Calculated properties

formula; symmetry; system; method; remark; result
rhombohedral ZnBeSiO4; R-3; -; r²SCAN; -; magnetization M 0.00 μB/atom
orthorhombic Sc2NbB5 (001) surface; Pmma; -; r²SCAN; -; E_surf 3.28 J/m^2
monoclinic Ba2YAlO5; P2_1/m; -; r²SCAN; -; enthalpy of formation -3.35 eV/atom
hexagonal MoRe3Os4; P-6m2; -; r²SCAN; -; "ρ_calc 20.34 g/cm^3; energy above the lowest-energy combination of other phases 69 meV per atom; atomisation energy per atom 7.61 eV/atom; D(E_F) 0.73 per eV per atom"
ScAl2C2; P-3m1; (01-12) surface; r2SCAN+D4; -; E_surf 1.29 J/m^2
cubic RhAsSe (111) surface; P2_13; -; r2SCAN+D4; may be polar; E_surf 1.67 J/m^2
AlV3O6F2; Pmm2; -; r2SCAN+U; -; "elastic shear modulus 91 GPa; Young's modulus E 228 GPa"
orthorhombic TaSe5; Cmcm; -; r2SCAN+rVV10; -; "ρ_calc 6.42 g/cm^3; energy above the lowest-energy combination of other phases 74 meV per atom; atomisation energy per atom 4.08 eV/atom; D(E_F) 0.24 per eV per atom"
orthorhombic SiO(SeO3); Pnma; (001) surface; r2SCAN+rVV10; -; ionization potential 9.28 eV
tetragonal Li3Be3As2P; P4/nmm; temperature: 300, mass of: P, mass: 74.9; Boltzmann equation in r2SCAN, with P's mass set to 74.9; -; "off-diagonal share of the phonon thermal conductivity at 300 K from r2SCAN Boltzmann transport with one atomic species assigned a different mass 4.53 %; four-phonon scattering fraction for heat-carrying modes at 300 K from the Boltzmann transport equation with r2SCAN and an altered atomic mass for one element 9.5 %; mean free path Λ_50 at which the normalized cumulative κ_lat reaches 0.5 (r²SCAN BTE, one element's mass modified, T = 300 K) 17.4 nm; κ_L along a at 300 K (BTE, r2SCAN, one element's mass modified) 9.67 W m-1 K-1; κ_l,b (300 K, BTE, r2SCAN, mass substitution on one element) 9.67 W m-1 K-1; c-axis lattice thermal conductivity at 300 K from the Boltzmann transport equation in r2SCAN with the atomic mass of one element altered 3.94 W m-1 K-1"
rhombohedral TlGaO2; R32; -; r2SCAN+rVV10; -; enthalpy of formation -1.61 eV/atom
hexagonal Mo2Zn3Ga (21-30) surface; P6_3/mmc; -; r²SCAN; -; work function Φ 4.27 eV
cubic PtBi3; Im-3; -; r2SCAN+rVV10; -; "ρ_calc 11.41 g/cm^3; energy above the lowest-energy combination of other phases 56 meV per atom; atomisation energy per atom 3.59 eV/atom; D(E_F) 0.54 per eV per atom"
monoclinic Cs2Te2S (021) surface; Cc; -; r2SCAN+rVV10; -; E_surf 0.25 J/m^2
rhombohedral La3Mg2P2Se2; R-3m; -; r2SCAN+rVV10; -; "hyperbolic window width ΔE 0.28 eV; CIELAB chroma 9; L* value 48; a* (+ red, − green) -7; b* -6; lowest plasma energy E_p over electric-field directions 0.85 eV"
Sr4PbO5; I4; -; r²SCAN; -; "ρ_calc 6.11 g/cm^3; energy above the lowest-energy combination of other phases 11 meV per atom; atomisation energy per atom 5.03 eV/atom"
sulvanite-type Cu3TaSe4; -; carriers: holes; PBEsol, with HSE06's band energies; -; "hole mobility along the highest-mobility axis (full matrix elements) 160 cm2/V·s; μ(m*_DOS/m_0)^(3/2) for holes 230 cm2/V·s; τ_m (holes) 71 fs; p-type Seebeck coefficient magnitude predicted by that model for 10¹⁸ carriers/cm³ 490 μV/K; percentage of hole resistivity due to acoustic phonon scattering (rounded to the nearest 5%) 20 %; m*_DOS,h (HSE06 bands) 1.28 m₀"
Ga7GeO12; R-3; -; r²SCAN; -; mean atomic volume 10.2 A^3/atom
M-fergusonite SmNbO4; -; -; r2SCAN, at 300 K with vibrations; -; vibrationally corrected r²SCAN volume at 300 K 13.12 A^3/atom
rhombohedral PbGeTe2; R3m; -; r2SCAN+rVV10, harmonic; -; "min. optical phonon freq. at Γ (DFT-r2SCAN, neg. if imag.) 38 cm-1; ω_max(Γ) (r2SCAN, no LO-TO splitting) 146 cm-1; lowest cell-doubling phonon frequency (r2SCAN, negative if imaginary) 32 cm-1; largest imaginary phonon frequency (r2SCAN, given as negative, 0 if none) 0 cm-1; maximum phonon wavenumber at the r2SCAN level 159 cm-1; average phonon frequency ⟨ω⟩ calculated with r2SCAN 82 cm-1"
tetragonal CuZnSe2; I-42d; -; r²SCAN; -; mean atomic volume 21.4 A^3/atom
trigonal Li2Zr3N4; P-3m1; -; r2SCAN, for the best-conducting or the mean polarisation; -; "photon energy at which the interband ε_2 reaches 1 for the best-conducting or the mean polarization 0.78 eV; lowest plasmon energy for the electric field along the most conductive direction or averaged over directions 0.65 eV"
trigonal KAl3SnBiSb3; P3m1; -; r²SCAN; -; "elastic shear modulus 21 GPa; Young's modulus E 52 GPa"
rhombohedral ScInS2; R-3m; -; r²SCAN; -; "ρ_calc 4.10 g/cm^3; energy above the lowest-energy combination of other phases 49 meV per atom; atomisation energy per atom 4.58 eV/atom"